{"formula": "V3Al2C", "sg": "P4_132", "xc": "r2SCAN meta-GGA", "3d-projected electron count per V site in the occupied bands": 3.9, "band center ε_3d − E_F of occupied V states [eV]": -2.14, "3p-projected electron count per Al site in the occupied bands": 2.5, "band center ε_3p − E_F of occupied Al states [eV]": -3.68, "2p-projected electron count per C site in the occupied bands": 3.3, "band center ε_2p − E_F of occupied C states [eV]": -4.11}
{"formula": "NaTl2TiF6", "sg": "I4/mmm", "xc": "r2SCAN+U shifted to the HSE06 gap", "refractive index extrapolated to infinite wavelength": 1.74, "ε_inf": 3.02, "index of refraction n for 589 nm light": 1.77, "birefringence Δn at long wavelengths": 0.020, "birefringence (λ = 589 nm)": 0.021, "E_onset (direct absorption, α = 1/μm) [eV]": 5.64}
{"formula": "Rb4ScPu3S8", "sg": "R-3m", "xc": "r2SCAN+rVV10", "mean Rb Bader volume [Å^3]": 27.4, "mean Sc Bader volume [Å^3]": 10.8, "mean Pu Bader volume [Å^3]": 20.7, "mean S Bader volume [Å^3]": 31.7}
{"formula": "Zr6GaSb2", "sg": "P-62m", "xc": "r2SCAN meta-GGA", "resistivity–mean free path product along the worst axis [×10⁻¹⁶ Ω m²]": 94.6}